## isolated slab with 5 metal-atom layers built from bulk non-polar Pbcn HfO₂ in the (111) orientation, indexed on a 4.9 × 5.7 × 5.2 Å cell, with 2 × (O replaced by 2 F) on each face per 48 Å² cell
PBEsol on r2SCAN+rVV10 geometries results
remark: not checked against measurements
specific surface energy (mean of both faces, relative to the crystal and free HF and H2O at 0 K): -0.18 J m⁻²
relative energy (references: monoclinic P21/c bulk, free HF and free H₂O, 0 K): 79.5 meV per cation
energy of the parent bulk crystal relative to the bulk monoclinic (P21/c) phase: 133.1 meV per cation
substitution energy per O replaced with 2 F, relative to the clean slab, with HF as reactant and H₂O as by-product (negative if exothermic): -2.327 eV
unsigned vacuum potential jump ΔV_vac between opposite faces: 0.00 eV

## isolated slab with 8 metal-atom layers built from bulk P21/c ZrO₂ in the (011) orientation, with 1 × (O replaced by NH) on each face per 38 Å² cell
r2SCAN+rVV10 results
remark: not checked against measurements
specific surface energy (mean of both faces, relative to the crystal and free NH3 and H2O at 0 K): 2.24 J m⁻²
relative energy (references: monoclinic P21/c bulk, free NH₃ and free H₂O, 0 K): 663.9 meV per cation
substitution energy relative to the clean slab, per O replaced by NH, with NH₃ as reactant and H₂O as by-product (negative if exothermic): 1.046 eV

## substrate-free Hf₀.₅Zr₀.₅O₂ film 3 cation layers thick, cut parallel to the (101) plane of the tetragonal P42/nmc crystal, indexed on a 3.6 × 3.6 × 5.2 Å cell, Hf and Zr in alternate planes, with 4 H2O taken up on each face per 45 Å² cell
one-shot HSE06 on r2SCAN+rVV10 orbitals and geometries results
remark: the same calculation in r2SCAN+rVV10 missed its lab check; it may have no barrier to the lower form; only metastable
specific surface energy (mean of both faces, relative to the crystal and free H2O at 0 K): -0.19 J m⁻²
ΔE per adsorbed H₂O with respect to the clean film (negative when adsorption is favored): -0.956 eV